Computed values

crystal, case, functional, remark, "Sc substitution energy, bixbyite-structure Sc2O3 consumed and monoclinic HfO2 produced [eV per Sc]", vacuum-level shift on doping at the face where the level was initially higher minus that at the face where it was initially lower [eV]
unsupported (001) nanosheet comprising 6 cationic layers of m-Hf0.5Zr0.5O2 (P21/c), "Hf and Zr in alternate planes, 2×1 cell, bare, doped with 2 Sc for Hf and 1 O vacancy per 53 Å² cell, dopants in the second cation layer at the face with the lower vacuum level before doping", PBEsol on r2SCAN+rVV10 geometries, not checked against measurements, 0.442, -0.39